Calculated properties

Crystal	Symmetry	System	Theory	Remark	Result
KTl2InF4	Pm	-	DFT-LDA	-	relative permittivity ε$_{r}$ (electronic contribution, averaged over directions) 4.362; isotropically averaged refractive index n(λ → ∞) 2.088
orthorhombic Ba$_{3}$SeTe$_{2}$	Immm	-	r²SCAN	-	relative permittivity ε$_{r}$ (electronic contribution, averaged over directions) 5.153; isotropically averaged refractive index n(λ → ∞) 2.270
rhombohedral Ca$_{3}$Ta$_{2}$O$_{8}$	R-3m	-	r²SCAN	-	relative permittivity ε$_{r}$ (electronic contribution, averaged over directions) 3.405; isotropically averaged refractive index n(λ → ∞) 1.845; birefringence (n$_{e}$ − n$_{o}$) 0.039
Mg2BeHgZn2Te6	C2	-	HLE16	-	relative permittivity ε$_{r}$ (electronic contribution, averaged over directions) 6.174; isotropically averaged refractive index n(λ → ∞) 2.485
Ga2Se2Te	I41md	+4.5% biaxial strain in the (100) plane	GGA-PBEsol	doubtful	relative permittivity ε$_{r}$ (electronic contribution, averaged over directions) 6.898; isotropically averaged refractive index n(λ → ∞) 2.626
cubic CsKRbIrH$_{6}$	F-43m	-	r²SCAN	-	relative permittivity ε$_{r}$ (electronic contribution, averaged over directions) 3.275; isotropically averaged refractive index n(λ → ∞) 1.810; birefringence (n$_{e}$ − n$_{o}$) 0.000
trigonal Ba$_{2}$AlIn$_{3}$O$_{8}$	P3	-	r²SCAN	-	relative permittivity ε$_{r}$ (electronic contribution, averaged over directions) 3.434; isotropically averaged refractive index n(λ → ∞) 1.853; birefringence (n$_{e}$ − n$_{o}$) -0.083
monoclinic MgV$_{2}$S$_{6}$	C2/m	biaxially strained by -3% in the (001) plane	r²SCAN	doubtful	relative permittivity ε$_{r}$ (electronic contribution, averaged over directions) 9.538; isotropically averaged refractive index n(λ → ∞) 3.088
cubic Cs$_{2}$RbAsF$_{6}$	Fm-3m	-	DFT-LDA	-	relative permittivity ε$_{r}$ (electronic contribution, averaged over directions) 2.505; isotropically averaged refractive index n(λ → ∞) 1.583; birefringence (n$_{e}$ − n$_{o}$) 0.000; lowest zone-centre optic mode frequency (negative when imaginary) -81.00 1/cm
tetragonal GaB$_{4}$As$_{4}$Sb	I-4	-	r²SCAN	-	relative permittivity ε$_{r}$ (electronic contribution, averaged over directions) 10.60; isotropically averaged refractive index n(λ → ∞) 3.256
tetragonal KAgAlGaS$_{4}$	I-4	-	r²SCAN	-	relative permittivity ε$_{r}$ (electronic contribution, averaged over directions) 4.739; isotropically averaged refractive index n(λ → ∞) 2.177
orthorhombic BaHfS$_{3}$	Cmmm	-	GGA-PBEsol	doubtful	relative permittivity ε$_{r}$ (electronic contribution, averaged over directions) 9.223; isotropically averaged refractive index n(λ → ∞) 3.037